DFT results

compound & symmetry & case & measured & functional & result \\
\hline
Hf1 Ni1 Pb5 & P4/mmm & - & - & PBE & density 11.56 g/cm3; nearest-neighbor distance averaged over all atoms 3.006 Å; lattice parameter a 4.704 Å; unit-cell parameter c 8.262 Å; mean radius of the first coordination shell around the lead site 3.298 Å \\
Al1 Mo1 W1 & Imm2 & pressurized to 4 GPa & - & PET-OMat-S (machine-learned potential) & V/N 15.4 Å^3/atom \\
ordered ThNBr$_{0.5}$Cl$_{0.5}$ & P2$_1$/m & - & - & r2SCAN+rVV10 & V/N 20.1 Å^3/atom \\
Hf1 N6 Zr5 & C2/m & under uniaxial strain of +1.5% in the [001] direction, other dimensions fixed & - & PET-MAD-S 1.6 (machine-learned potential) & strain energy 3.132 meV atom⁻¹; uniaxial stress (+ tensile, − compressive) 5.403 GPa \\
Li1 Mn1 O1 S1 & R3m & pressurized to 8 GPa & - & r²SCAN & mean density of states in a window of roughly ±0.2 eV centred on E$_F$ 0.381 states/eV per atom; ⟨v$_F$⟩ 3.738 10⁵ m/s; spin polarisation of the electronic states near the Fermi level 10.01 %; maximum atom-resolved spin moment 3.214 Bohr magnetons \\
Hf1 O6 Pb2 Ru1 & C2/m & - & - & PBE & V/N 13.4 Å^3/atom \\
zinc-blende CdS & F-43m & - & CdS (hexagonal, P63mc): Poisson's ratio 0.38 (293 K, polycrystal average from single-crystal data); CdS (hexagonal, point group 6mm, P63mc): transverse speed of sound 1800 m/s, or 1.8 km/s (single crystal, shear mode); CdS (wurtzite, P63mc): longitudinal speed of sound 4.24 km/s, Debye temperature 215 K (calorimetric, low-temperature limit) & PW91 & Voigt-Reuss-Hill Poisson ratio ν$_{VRH}$ 0.357; polycrystalline longitudinal sound velocity 4.106 km s⁻¹; polycrystalline transverse sound velocity 1.938 km s⁻¹; θ$_D$ from elastic constants 219.1 K \\
Hf2 N1 & P4$_2$/mnm & +1% [001] uniaxial strain & - & PBE & V/N 15.6 Å^3/atom \\